First-principles data

When the 180° domain wall on the (100) plane in tetragonal PbTiO3 (held at its room-temperature lattice) is calculated with LDA on r²SCAN+rVV10 geometries (remark: not checked against measurements), the σ_DW is 196.5 mJ/m².